Calculated properties

KTmCdBr6 (P-31c, no. 163) was studied in r2SCAN+rVV10, where its electron effective mass m* equals 0.81 m0.